DFT results

- SeTe2 in P1, no. 1, +1% biaxial strain in the (001) plane, other dimensions held: r2SCAN+D3(BJ) energy relative to the unstrained structure 1.380 meV/atom, average in-plane stress (σ_xx + σ_yy)/2 (tensile > 0) 0.685 GPa
- NiAs-type barium oxide, +2% biaxial strain in the (10-10) plane: rigid-ion Morse (force field) energy relative to the unstrained structure 5.004 meV/atom, average in-plane stress (σ_xx + σ_yy)/2 (tensile > 0) 1.889 GPa
- ScNbO4 in C2/m, +2.4% biaxial strain in the (001) plane, other dimensions held: r2SCAN energy relative to the unstrained structure 19.15 meV/atom, average in-plane stress (σ_xx + σ_yy)/2 (tensile > 0) 8.685 GPa
- InAlPAs in R3m, no. 160, +0.5% biaxial strain in the (0001) plane: PBEsol energy relative to the unstrained structure 0.535 meV/atom, average in-plane stress (σ_xx + σ_yy)/2 (tensile > 0) 0.729 GPa
- AlSiP in P3m1, -3% uniaxial strain along [0001]: WC energy relative to the unstrained structure 9.165 meV/atom, uniaxial stress (+ tensile, − compressive) -4.687 GPa
- alpha-Sn in Fd-3m, +0.5% biaxial strain in the (110) plane: HSE06 energy relative to the unstrained structure 0.509 meV/atom, average in-plane stress (σ_xx + σ_yy)/2 (tensile > 0) 0.464 GPa
- Cu2InAlSe4 in I-4, no. 82, +1.5% biaxial strain in the (001) plane, other dimensions held: r2SCAN energy relative to the unstrained structure 4.474 meV/atom, average in-plane stress (σ_xx + σ_yy)/2 (tensile > 0) 1.992 GPa
- HgSe in Pnma, -2.25% biaxial strain in the (100) plane, other dimensions held: r2SCAN+D3(BJ) (remark: doubtful) energy relative to the unstrained structure 7.038 meV/atom